tetragonal intermetallic CaCd2Al2 (I4/mmm) / r2SCAN / D_calc: 4.72 g/cm³ / E_coh per atom: 2.49 eV atom⁻¹ / density of states at the Fermi level: 0.29 per eV per atom